When an O atom (neighbours Ga at 1.93 Å (which has 4 O), Zn at 1.99 Å (4 O), Zn at 2.01 Å (4 O), In at 2.32 Å (5 O)) in amorphous In-Ga-Zn oxide (In:Ga:Zn = 1:3:2) (defect-free, quenched sample 1, 1 eV broadening, energy scale calibrated to ZnO's measured peak) is calculated with LAK with a full core hole on r²SCAN geometries (remark: not checked against measurements; a learned potential made the glass), the O K-edge absorption intensity at the top of peak 1 of 3 (as a cross section) is 1.21 Mb, the peak absorption cross section at the oxygen K edge (2nd peak out of 3) is 0.47 Mb and the O K-edge absorption cross section at the 3rd of 3 peaks is 0.41 Mb.

When a 180° domain wall of (010) orientation in ZrO₂ in its polar orthorhombic Pca2_1 structure (with the tetragonal pattern reversed and the polar layers in register, which is locally Pbca, strained across the polar axis by 0% along a and -1.5% along b) is calculated with LDA on r²SCAN+rVV10 geometries (remark: not checked against measurements), the γ_DW is -43.4 mJ/m² and the domain-wall propagation barrier for one step of the whole wall, O crossing the cation plane is 178.0 mJ/m².

When the aqueous half-reaction [MoO4]²⁻ + 2 H2O + H⁺ + e⁻ ⇌ [MoO(OH)5]²⁻ is calculated with r²SCAN-D4/SMD//B3LYP-D4 with no outer waters (remark: the same calculation in ωB97M-V/SMD missed its lab check; the method's mean absolute error on like measurements is 0.26 V), the standard reduction potential vs. SHE is -1.30 V.

We ran RPBE on rescaled r²SCAN geometries on a free-standing 2.41 nm thick (100) film of CoSi (cobalt monosilicide) [#198] (44 atomic layers, both faces Co/Si-terminated and cut 0.87 Å above the next Co/Si layer, 300 K, current along the more conductive in-plane <100> axis) (remark: not checked against measurements; functionals differ widely on its moments) and found that its G_ball/W is 5.46 G₀/nm, its area-normalized ballistic conductance is 0.173 ×10¹⁵ S/m², its ballistic conductance per area normalized to the bulk value is 2.29, its conductivity relative to bulk at the same constant relaxation time is 2.00 and its relative contribution of the majority spin channel to the total ballistic conductance is 58 %.

When the reaction Ru(PhEt)(Et-chd) → Ru(PhEt)* + Et-chd (Ru(PhEt)(Et-chd) = (1-ethyl-1,4-cyclohexadiene)(ethylbenzene)ruthenium) at a full inhibitor layer of bis(dimethylamino)dimethylsilane (bound by SiMe2(NMe2)2 + H* → SiC4H12N* + C2H7N; 2.1 per nm²) on OH-terminated amorphous SiO₂ (4.1 OH nm⁻²) (1.45 nm² cell) is calculated with r²SCAN+rVV10 (remark: not checked against measurements; a spectator ligand has slipped on or left its metal; one patch of a glass that a learned potential made; other bonds change too; the slab has a lower form), the energy of the separated products relative to the separated reactants is 2.36 eV.

We ran r²SCAN+rVV10 on 3-atom Ag nucleus on H-terminated Si(111) (1 H per top Si) (lowest heaped or upright form) and found that its shortest intracluster Ag–Ag distance is 2.63 Å, its closest contact with a surface H atom is 1.96 Å, its Bader charge transfer from the cluster to the support (positive when the cluster loses electrons) is 0.35 e, its cluster net spin magnetic moment from Hirshfeld analysis is 0.0 μ_B and its binding energy of the cluster to the surface, relative to the free cluster in the same frozen geometry (positive if bound) is 1.48 eV.

We ran LAK on r²SCAN geometries on an O atom (bonded to 1 Ga and 3 Zn at 1.93 to 2.01 Å) in amorphous InGaZnO4 of low density (5.53 g/cm³) (defect-free, quenched sample 5) (remark: such values missed their lab check; a learned potential made the glass) and found that its ¹⁷O quadrupole coupling constant (C_Q) is 2.06 MHz.

We ran r²SCAN ΔSCF on r²SCAN+rVV10 geometries on a surface Ir atom (bonded to 9 Ir, and to C of the adsorbate; 0.2 Å above the adsorbate-free surface's top heavy atom; one of 2 alike) beside the adsorbed product of the step ZnEt* → Zn* + Et* (earlier: ZnEt2 dissociates at its bond to Et) on uncovered (111) face of iridium (coverage 0.98 per nm²) (remark: its lab check passed, but had no case like this; the product may have lower forms) and found that its Fermi-referenced Ir 4f7/2 XPS binding energy calibrated to a single measured peak is 60.48 eV, its binding energy offset of the iridium 4f7/2 photoemission peak from the substrate's own peak is -0.33 eV, its initial-state Ir 4f7/2 chemical shift referenced to the substrate signal is -0.44 eV and its final-state (screening) contribution to the Ir 4f7/2 binding energy shift from the substrate line is 0.11 eV.

We ran r²SCAN+rVV10 on trimethyl(pyrrolidino)silane adsorbed on Ru(0001), with a full layer of H in fcc hollows (coverage 0.99 per nm², intact) and found that its sum of the net atomic Bader charges over the adsorbate is 0.05 e and its ΔΦ is -0.59 eV.

When a bilayer of H-WSTe (Te-W-S from the bottom) on WSe2 in AbA AcA stacking (sites lettered from the bottom, anions in capitals, strained to a common lattice) is calculated with optB86b-vdW (remark: not checked against measurements; sensitive to the choice of valence shells), the energy difference ΔE with respect to the AbA BaB stacking order is 79.62 meV per unit cell and the d_int (distance between the layers' facing atomic planes) is 3.932 Å.

We ran RPBE on r²SCAN+rVV10 geometries on a lone W atom on free-standing graphene with a triangular tetravacancy (central C and its three neighbours missing) singly H-terminated at its 6 rim sites (remark: the same calculation in r2SCAN+rVV10 missed its lab check; a lower state that displaces an atom of the sheet isn't counted) and found that its E_bind at the most favourable binding site, free-atom reference, positive when bound is 1.91 eV and its energy at the most stable site relative to an adatom on the pristine sheet is -1.86 eV.

When the gas-phase ligand exchange Al(CH3CH(CH3)O)(CH3)2 + Si2H6 → AlH(CH3CH(CH3)O)(CH3) + CH3SiH2SiH3 is calculated with ωB97M-V//ωB97X-D3(BJ) (remark: not checked against measurements), the enthalpy barrier at 298 K with respect to the free reactants on the singlet potential energy surface is 98.0 kJ/mol.